* BaTi6O13 (barium hexatitanate) (P-1, no. 2): r2SCANh high-frequency dielectric constant 5.24, wavenumber of the lowest optical phonon at the Γ point 77 1/cm, highest Γ-point phonon frequency including LO–TO splitting 883 1/cm